Simulation summary

Within DFT (r2SCAN), Fe6IrRh2Au3 intermetallic (#12) is found to have a mean distance from Rh to its 12 nearest neighbours of 2.735 Å and a mean distance from Ir to its 12 nearest neighbours of 2.690 Å.